Computed values

Zn substituting for Al in Fr2TlAlF6 (Fm-3m) (1 in 4) was studied in DD-r2SCANH (remark: doubtful), where its total spin moment per cell equals 1 μB.
Within PET-OMAD-S (machine-learned potential), a neutral molybdenum vacancy defect (Vac_Mo) (next to 6 Mo and 2 Ti) in TiMo₈ (I4/mmm) (Ti-rich limit, 27-atom supercell) is found to have an energy of formation of 3.19 eV.
Within PBEsol, In substituting for Hg in CsRbCdHgSb2 (P3m1) (1 in 4) (remark: doubtful: this method may have relaxed the cell to another structure than the given one) is found to have a substitution energy of 0.57 eV.
The (112̄0) facet of Pb₂CdSTe₂ (P3̄m1) (slab thickness = 13.0 Å) was studied in r²SCAN (remark: doubtful: the cells may differ in a second way, such as a distortion that only some of them made, so their differences needn't come from the stated change), where its ionization potential (IP) equals 5.04 eV.
A sheet of In₂Ga₂Se₃Te (Pm) (2L) was studied in r2SCAN+D3(BJ)-ATM (remark: doubtful), where its ionization potential (IP) equals 5.56 eV.
Within PBEsol, rhenium on the gallium site (Re_Ga) (3-fold site) in iron trigallide (P4₂/mnm) (substitution level 1/24) is found to have a substitution energy of 2.79 eV.
Within HSE06, the (110) facet of MgSc₅Ni₄ (P4/mmm) (slab thickness = 6.7 Å) is found to have a work function Φ of 3.49 eV.
Within PET-OMat-S (machine-learned potential), Ti₂Ru₄Ni₂AlSi₃ (I4mm) is found to have a volume per atom of 13.0 A^3/atom.
Ti₃V₂Al (Cmmm) was studied in r2SCAN+D3(BJ) (remark: doubtful: the cell and its end members may not have kept one structure), where its energy of mixing ΔE_mix (reference states: V₅Al and Ti₅Al, both in space group Cmmm) equals 64.51 meV atom⁻¹.
NbWMo₂ (P4/mmm) was studied in HISS, where its electronic density of states near the Fermi level (within about 0.4 eV) equals 0.372 states/eV per atom.
Neutral lithium in an interstitial position (Liᵢ) in Ga₄N₃P (Pmn2₁) (32 atoms/cell) was studied in r²SCAN, where its maximum host-atom displacement equals 0.166 Å.
Bi₄Sb₂S₂Te₇ (P1) was studied in TASK, where its calculated smallest valence-to-conduction band gap at the same k-point equals 0.772 eV.
Selenium on the oxygen site (Se_O) (site 4 of 4) in Ba₃Sr₄O₇ (Immm) (substitution level 1/14) was studied in PBEsol, where its substitution energy equals 2.55 eV.
Within HSE03, the (001) surface of Ta3Ga2N (P4132) (7.0 Å film) is found to have a calculated VBM–CBM gap of 0.00 eV.
CaZnGe2N4 (I-4) was studied in MACE-MPA-0 (machine-learned potential), where its volume per atom equals 12.8 A^3/atom.
Mg₂Cd₃S₂Se₃ (Cm) was studied in PBEsol (remark: without LO-TO splitting), where its highest phonon wavenumber at q = 0 (without LO–TO splitting) equals 335 cm-1.
A neutral Ge vacancy (site 3 of 4) in SnGe5Si2 (Amm2) (32-atom cell, from the pure elements) was studied in PBEsol+SOC (remark: doubtful: it includes the strain energy of another functional's geometry), where its energy of formation equals 1.15 eV.
Aluminum on the cobalt site (Al_Co) in Sr₃CoPtO₆ (R3̄c) (substitution level 1/4) was studied in r²SCAN (remark: doubtful: the run may have ended in a false, metastable or unconverged electronic or spin state), where its calculated width of the largest electronic gap close to EF equals 1.077 eV and its calculated energy of the lowest unoccupied state relative to the highest occupied state equals 0.000 eV.
Ta₈V₃Mo (I4mm) was studied in optB88-vdW, where its electronic density of states near the Fermi level (within about 0.4 eV) equals 1.376 states/eV per atom.
Within MS-B86bl, the (010) facet of Co₂SnGe (P2₁/c) (slab thickness = 9.4 Å) is found to have a work function Φ of 4.25 eV.
A neutral phosphorus vacancy defect (Vac_P) (site 4 of 7) in In₂Ga₂Al₃P₇ (R3m) (42 atoms/cell) was studied in r²SCAN, where its average outward displacement of the defect's nearest neighbors equals -0.156 Å and its maximum host-atom displacement equals 0.736 Å.
Within r²SCAN, a neutral P-on-Pt antisite (next to 3 Sb) in La2Pt2SbP (P3m1) (24-atom cell) is found to have an average outward displacement of the defect's nearest neighbors of 0.096 Å and a maximum host-atom displacement of 0.159 Å.
A neutral N interstitial in Yb5Ag3 (Fmmm) (32-atom cell) was studied in PBEsol, where its maximum host-atom displacement equals 0.140 Å.
Within SevenNet-0 (machine-learned potential), a neutral Ti vacancy (14-fold site) in Ti4ZnN2 (Cmcm) (42-atom cell, from the pure elements) is found to have an energy of formation of 2.53 eV.